DFT results

| formula | space group | case | theory | remark | result |
|---|---|---|---|---|---|
| C4H7NO4 molecule in water | - | singlet, protonated at amine N and carboxyl O; ligand, in any protonation state: iminodiacetate | B3LYP-D4/C-PCM with 12 explicit outer waters | - | avg. no. of H-bonds donated to outer H₂O 3; mean number of H-bonds accepted by the solute from the outer waters 6 |
| Pd2Si (palladium silicide) | P-62m, No. 189 | (0001) surface, outer planes as cut: Pd3Si2/Pd3Si/Pd3Si2/Pd3Si at depths of 0.0/1.7/3.5/5.2 Å | r2SCAN+rVV10//rev-vdW-DF2 | not checked against measurements | surface energy per unit area (at mid-range chemical potentials) 1.77 J m⁻² |
| CoAl (cobalt aluminide) | Pm-3m, No. 221 | interstitial B atom (B(i)), minimum-energy position, 2 Co and 4 Al around B, α-B (rhombohedral) as the reservoir | RPBE on rescaled r2SCAN geometries | not checked against measurements; run without spin, though r2SCAN would give the crystal moments | solution energy without ZPE correction 3.00 eV |
| glassy In2O3 | - | In atom (bonded to 5 O at 2.08 to 2.22 Å), non-defective cell, melt-quench realization 1 | LAK on r2SCAN geometries | such values missed their lab check, which had only other elements; a learned potential made the glass | nuclear quadrupole interaction constant C_Q(¹¹⁵In) 238 MHz |
| Ir (iridium) | Fm-3m, No. 225 | Ir-site Ca at the energy barrier top for 1/6[11-2] shear on (111) | r2SCAN | - | calcium Bader net charge at the nearest site to the fault plane 1.22 e; nearest-neighbor distance of Ca on the site nearest the fault plane 2.729 angstrom; Bader charge of Ca far from the fault 1.20 e; nearest-neighbor distance of Ca far from the fault 2.762 angstrom; relaxation volume at a bulk-like site far from the fault plane 5.8 Å³ |
| polar orthorhombic (Pca21) ZrO2 with Y on 6.25% of the cation sites and compensating vacancies on 1.56% of the O sites, with the dopants filling adjacent cation planes in turn, normal to the polar phase's b axis | - | stress-free, Zr30Y2O63 cell, uniform polarization reversal through the tetragonal structure | r2SCAN+rVV10 | not checked against measurements | energy barrier to polarisation reversal, ΔE_b 25.4 meV per formula unit; energy offset of the reversed-polarization state from the starting state, without dopant migration 5.5 meV per formula unit |
| aqueous-phase scission of the silicon–oxygen bond in Si(OSiH3)(OH)2-OH (a molecular model for SiO2) by the HF2⁻ ion | - | 1 M etchant, 3 more waters treated explicitly, associative channel | ωB97M-V/C-PCM//B3LYP-D4 | this method missed its lab check | ΔG(separated reactants → product complex) at 25 °C -0.3 kJ/mol |
| reaction PtCl2(CO)2(g) + H2(g) → Pt(s) + 2 CO(g) + 2 HCl(g) | - | - | r2SCAN+rVV10//rev-vdW-DF2 | this method missed its lab check, putting depositions too far uphill | ΔE_elec of reaction 1.17 eV; ΔG at 200 °C with each gas at 1 bar -0.27 eV; ΔG at 300 °C with each gas at 1 bar -0.55 eV; ΔG at 400 °C with each gas at 1 bar -0.82 eV |
| bare Cu(111) | - | reaction SiMe2(tBu)(NMe2) → C8H20NSi* + H* (by C-H scission; SiMe2(tBu)(NMe2) = (tert-butyl)(dimethylamino)dimethylsilane), 0.88 nm² cell | rev-vdW-DF2//r2SCAN+rVV10 | not checked against measurements | ΔE, separated reactants → adsorbed products 0.12 eV |
| reaction between adsorbed H2O and one oxygen adatom forming 2 surface-bound OH species on the (111) face of rhodium | - | - | harmonic transition-state theory on optB88-vdW//rev-vdW-DF2 | the same calculation in rev-vdW-DF2 missed its lab check on barriers; a lower minimum lies just before the saddle | log10 k_fwd (s⁻¹ per site, unit coverages) at 200 °C 8.7; log10 k_fwd (s⁻¹ per site, unit coverages) at 300 °C 9.2; log10 k_fwd (s⁻¹ per site, unit coverages) at 400 °C 9.5 |
| Ge2O≡Si• center near the interface of HfO2/SiO2 with Si0.75Ge0.25(001) coherently strained to Si | - | 0.4 Å into the Si0.75Ge0.25 from interface 4, the lower (001) face of Si0.75Ge0.25 against SiO2, total charge 0, reaction: Si-H + HF → Si-F + H2 | HISS | one path at one site in one model; the molecule starts bonded to another atom; an end point may not be fully relaxed; not checked against measurements | activation barrier in the forward direction 2.04 eV |
| Sn–O bond cleavage by F⁻ in the tin silicate cluster model Sn(OH)3-OSi(OH)3 in aqueous solution | - | pathway with the entering group first bound to the metal, at 1 M etchant with 3 more explicit waters | ωB97M-V/SMD//B3LYP-D4 | this method missed its lab check; includes the metal's uptake of water; the metal may hold too few waters; forms with a further bridge, which can be much lower, were left out | G(reactant complex) − G(separated reactants) at 25 °C -27.8 kJ/mol; activation free energy from the separated reactants to the first transition state (Sn–F bond formation) at 25 °C -12.4 kJ/mol; free energy of intermediate 1 (bond not yet cleaved, new ligand other than water bound to the metal) at 25 °C with respect to the separated reactants -67.8 kJ/mol; G(TS2, 2 H transfers) − G(separated reactants) at 25 °C -33.8 kJ/mol; Gibbs free energy of the second intermediate (bond intact, new non-water ligand on the metal) relative to the separated reactants at 25 °C -49.7 kJ/mol; free energy at 25 °C of the third activated complex (cleavage of the Sn-O bond) with the separated reactants taken as zero -32.1 kJ/mol |
| AlHf | Cmcm, No. 63 | vacancy on the Hf sublattice (V(Hf)) | r2SCAN + dilute-defect thermodynamics | this method missed its lab check on diffusion in compounds | apparent defect formation energy at 300 °C, stoichiometric composition 3.03 eV; apparent defect formation energy at 300 °C, 0.2 at.% excess Al 2.36 eV; apparent defect formation energy at 300 °C, 0.2 at.% excess Hf 3.70 eV |
| the reaction cyclo[C(CH2CH3)(SiCl2)CHCHCHCH]* → (EtCp)* + SiCl2* on Si-terminated NiSi2(111) | - | - | r2SCAN+rVV10//rev-vdW-DF2 | the same calculation in rev-vdW-DF2 missed its lab check | transition-state energy relative to the adsorbed reactant 1.62 eV |
| cleavage of hydrogen from surface-bound CH2CH, with CH2C and H both staying adsorbed, on CoSi2(111) terminated by silicon | - | - | optB88-vdW//rev-vdW-DF2 | the same calculation in rev-vdW-DF2 missed its lab check | transition-state energy relative to the adsorbed reactant 1.17 eV |
| rutile TiO2 with 1 Zn for Ti and 2 Ta for Ti in 8 formula units | - | lowest arrangement found, stress-free, space group Imm2 | r2SCAN+rVV10 | not checked against measurements | normalized projection of the VBM onto O atoms 0.99; Ti character of the CBM 0.88; O character of the CBM 0.06; Ta character of the CBM 0.05 |
| gaseous TaF4Cl | - | name: chlorotetrafluorotantalum | ωB97M-V//ωB97X-D3(BJ) | not checked against measurements | ionisation energy (vertical) 13.01 eV; adiabatic ionization energy 11.31 eV; VEA 0.98 eV; adiabatic electron affinity EA_ad 1.57 eV; anion VDE 2.30 eV |
| amorphous HfO2 film surface with an areal OH density of 6.7/nm² | - | (cyclopentadienyl)tris(dimethylamido)hafnium adsorbed on a full inhibitor layer of butanoic acid (bound by nPrCOOH + OH* → C4H7O2* + H2O; 5.0 per nm²), less one molecule per cell,, at a gas pressure of 10 Pa, in a 1.19 nm² simulation cell | transition-state theory on HSE06-D3(BJ)//r2SCAN+rVV10 | not checked against measurements; one patch of a glass that a learned potential made; with estimated vibrations | log10 of the equilibrium fractional coverage of the molecular (non-dissociated) precursor state at 250 °C, ignoring its reactions -6.7 |
| Sn2Ru | I4/mcm, No. 140 | - | r2SCAN + Boltzmann transport with electron-phonon scattering | this method missed its lab check | a-axis phonon-limited resistivity at 295 K 17.8 μΩ cm; phonon-limited electrical resistivity along c at 295 K 34.0 μΩ cm; phonon-limited ρ (295 K, from direction-averaged σ) 21.2 μΩ cm; electron mean free path at 295 K, ρλ/ρ_ph 5.06 nm |
| the reaction RuO(CH2CHCH2)* → Ru(CH2CHCH2)* + O* on Ru(0001) | - | - | harmonic transition-state theory on RPBE//rev-vdW-DF2 | - | log10 of the rate constant of the forward reaction in s⁻¹ at 200 °C 12.5; log10 of the rate constant of the forward reaction in s⁻¹ at 300 °C 12.7; log10 of the rate constant of the forward reaction in s⁻¹ at 400 °C 12.8; log10 k_b (s⁻¹ per site, unit coverages) at 300 °C 6.8 |
| wurtzite AlN doped with Zn on 6.25% of cation sites and charge-compensated by vacancies on 2.08% of the N sites | - | cell relaxed to zero stress, single Al45Zn3N47 SQS, lowest-energy polarization inversion path found with no imposed uniformity, 48 f.u. | LDA | not checked against measurements | energy barrier to polarisation reversal, ΔE_b 84.6 meV per formula unit |
| amorphous Ta2O5 film surface with an areal OH density of 4.7/nm² | - | tricarbonyl(trimethylenemethane)ruthenium adsorbed on a full inhibitor layer of butanethiol (bound by BuSH + OH* → C4H9S* + H2O; 3.1 per nm²), in-plane cell area 1.27 nm² | transition-state theory on optB88-vdW//r2SCAN+rVV10 | not checked against measurements; one patch of a glass that a learned potential made; the slab has a lower form; with estimated vibrations | Arrhenius parameter E_a of molecular desorption at 250 °C 0.74 eV; log10 of the rate constant for non-dissociative desorption in s⁻¹ at 150 °C 8.7; log10 of the rate constant for non-dissociative desorption in s⁻¹ at 250 °C 10.5; log10 of the rate constant for non-dissociative desorption in s⁻¹ at 350 °C 11.6 |
| TiSi2(131) surface step SiH2Br(ad) → SiH2(ad) + Br(ad) (Strukturbericht C54, Si/Ti-terminated, cell edges a < b < c) | - | - | RPBE//rev-vdW-DF2 | - | transition-state energy relative to the adsorbed reactant 0.03 eV |
| Si (silicon) | - | substitutional Pt complexed with an interstitial H atom (Pt(Si)–H(i)), charge 0, Cs symmetry, local vibrational mode: the highest of 3, mainly a stretch of Pt-H | HSE06 at r2SCAN's lattice | - | harmonic vibrational frequency (64-site supercell, single k-point) 1994 cm-1 |
| the reaction cyclo[C(CHC)CHCHCHCH]* → CHCHC(CHC)CHCH* on Co(0001) | - | - | r2SCAN+rVV10//rev-vdW-DF2 | the same calculation in rev-vdW-DF2 missed its lab check; its magnetic state may differ from rev-vdW-DF2's | transition-state energy relative to the adsorbed reactant 0.90 eV |
| gas-phase reaction e + TiF4(AsH3) → TiF3(AsH3) + F⁺ + 2e | - | - | ωB97M-V//ωB97X-D3(BJ) | not checked against measurements | 0 K thermochemical limit for the reaction 22.82 eV |
| mitrofanovite Pt3Te4 | - | relaxed using the r2SCAN functional | r2SCAN + Boltzmann transport with a constant mean free path | this method missed its lab check; without dispersion, so weakly bound layers or chains may lie too far apart; so anisotropic that a polycrystal's value can lie far from the mean | low-field ordinary Hall constant at 295 K for a field applied along the a direction (positive if hole-like) 3.52 ×10⁻¹⁰ m³/C; initial slope dρ_H/dB of the ordinary Hall resistivity at 295 K for B ∥ c (negative if electron-like) 4.70 ×10⁻¹⁰ m³/C; ordinary Hall effect (OHE) coefficient averaged over orientations at 295 K (weak field, negative for electrons) 3.91 ×10⁻¹⁰ m³/C |
| the gas-phase dissociative electron attachment e⁻ + BBr2(SH) → BBr(SH)⁻ + Br | - | - | B2GP-PLYP-D3(BJ)//ωB97X-D3(BJ) | not checked against measurements | 0 K thermochemical limit for the reaction 3.03 eV |
| an extra Cu atom in amorphous WO3 | - | mean over cells' lowest sites | r2SCAN+rVV10 on r2SCAN geometries | not checked against measurements; a learned potential made the glass | (+1/+2) level relative to the valence band maximum 1.86 eV |
| amorphous ternary oxide containing indium and gallium in a mole ratio of 1 to 5 | - | Ga atom (neighbours O at 1.83, 1.84, 1.85 and 1.86 Å; nearest metal Ga at 3.01 Å; 6.86 Å from the defect) at an O vacancy holding one H (charge 0; as H on metal; the missing O was bonded to 1 In and 2 Ga; nearest metals Ga at 1.8 Å, In at 2.1 Å, Ga at 2.7 Å, Ga at 3.5 Å and Ga at 3.6 Å) | HSE06 on r2SCAN geometries | a learned potential made the glass; it may ionize in a larger cell; this form is never the stable one in HSE06 | s-projected atomic spin population (PAW sphere) 0.013 electrons; p component of the local spin magnetization in the PAW sphere 0.006 electrons; d spin density integrated over the atom's PAW sphere 0.001 electrons |
| MoSe2-WSe2-MoSe2 sandwich structure with AbA-CaC-AcA stacking order from bottom to top | - | stacking listed bottom to top, anions in uppercase, layers strained to a common in-plane lattice constant | r2SCAN+rVV10 | not checked against measurements | calculated band-gap energy 1.19 eV |
| GaAs (gallium arsenide) | - | interstitial Ni atom (Ni(i)) | r2SCAN with HSE06 band edges | a lower state may be missing; spin-orbit coupling matters here, and is left out; less sure for a partly filled d or f shell | (0/+1) level relative to the valence band maximum 0.31 eV; (0/+1) level's depth below the conduction band minimum 1.04 eV |